Computed values

1. KScHfSnO6 (Pm): SevenNet-0 (machine-learned potential) (remark: doubtful: the cell and its end members may not have kept one structure) E_mix (ref. KScSn₂O₆ and KScHf₂O₆, both Pmm2) -4.856 meV per atom